DFT results

According to HSE06, a H interstitial neighboring the Si vacancy in zinc-blende silicon carbide (charge-state-specific ground-state geometry) (remark: the spin is unsure; not checked against measurements) has a change in formation energy at a hydrostatic volume change of -1.5% (charge 0) of 83 meV, a change in formation energy at a hydrostatic volume change of +1.5% (charge 0) of -93 meV, a change in formation energy at -2% biaxial strain in the (001) plane in the most favourable orientation (charge 0) of 75 meV, a change in formation energy at +2% biaxial strain in the (001) plane in the most favourable orientation (charge 0) of -228 meV, a change in formation energy at -1% strain under uniaxial stress along [110] in the most favourable orientation (charge 0) of 19 meV and a change in formation energy at +1% strain under uniaxial stress along [110] in the most favourable orientation (charge 0) of -56 meV.

According to HSE06, a Hf dopant on an Al site neighboring a Ga dopant on an Al site in theta-alumina (C2/m) (charge-state-specific ground-state geometry) (remark: not checked against measurements) has a change in formation energy at a hydrostatic volume change of -1.5% (charge -1, Fermi level at the valence band top) of 262 meV, a change in formation energy at a hydrostatic volume change of +1.5% (charge -1, Fermi level at the valence band top) of -257 meV, a change in formation energy at -2% biaxial strain in the (001) plane (charge -1, Fermi level at the valence band top) of 420 meV, a change in formation energy at -1% strain under uniaxial stress along [100] (charge -1, Fermi level at the valence band top) of 27 meV and a change in formation energy at +1% strain under uniaxial stress along [100] (charge -1, Fermi level at the valence band top) of -22 meV.

At the HSE06 level, a Sr dopant on a Hf site neighboring a Sr dopant on a Hf site in ferroelectric orthorhombic hafnium oxide (charge-state-specific ground-state geometry) (remark: the supercell may bias an open shell's anisotropy; not checked against measurements) shows a change in formation energy at a hydrostatic volume change of -1.5% (charge -1, Fermi level at the valence band top) of 586 meV, a change in formation energy at a hydrostatic volume change of +1.5% (charge -1, Fermi level at the valence band top) of -569 meV, a change in formation energy at -2% biaxial strain in the (001) plane (charge -1, Fermi level at the valence band top) of 870 meV, a change in formation energy at +2% biaxial strain in the (001) plane (charge -1, Fermi level at the valence band top) of -884 meV, a change in formation energy at -1% strain under uniaxial stress along [100] (charge -1, Fermi level at the valence band top) of 98 meV and a change in formation energy at +1% strain under uniaxial stress along [100] (charge -1, Fermi level at the valence band top) of -103 meV.

At the HSE06 level, Cd on Ga's site next to Zn on Ga's site in zinc-blende GaP (F-43m) (in its lowest form at each charge) (remark: the pair may not be bound; not checked against measurements) shows a change in formation energy at a hydrostatic volume change of -1.5% (charge -2, Fermi level at the valence band top) of 77 meV, a change in formation energy at a hydrostatic volume change of +1.5% (charge -2, Fermi level at the valence band top) of -77 meV, a change in formation energy at -2% biaxial strain in the (001) plane in the most favourable orientation (charge -2, Fermi level at the valence band top) of -68 meV, a change in formation energy at +2% biaxial strain in the (001) plane in the most favourable orientation (charge -2, Fermi level at the valence band top) of -407 meV, a change in formation energy at -1% strain under uniaxial stress along [110] in the most favourable orientation (charge -2, Fermi level at the valence band top) of -97 meV and a change in formation energy at +1% strain under uniaxial stress along [110] in the most favourable orientation (charge -2, Fermi level at the valence band top) of -99 meV.